DFT results

* W4S3Se5 (space group P3m1), +2.4% biaxial strain in the (0001) plane: GFN1-xTB (tight binding) lowest zone-center optical phonon frequency (negative if imaginary) 14.73 cm⁻¹